Calculated properties

formula & space group & method & result & expt. \\
\hline
A15 Mo3Al & Pm-3n & r2SCAN+rVV10 & cohesive energy per atom 5.69 eV per atom & - \\
Ba5Nb4O15 & P-3m1 & vdW-DF-cx & theoretical Eg 2.7 eV & band gap = 3.85 eV (layered perovskite) \\
sylvite (KCl) & - & DFT-PBE & heat of formation -2.0 eV per atom & formation enthalpy = -436 kJ/mol, or -2.26 eV/atom (standard enthalpy) \\
α-As2Te3 & C2/m, #12 & optB86b-vdW & heat of formation 0.0 eV per atom & formation enthalpy = -9 kcal/mol, or -0.078 eV/atom (298 K) \\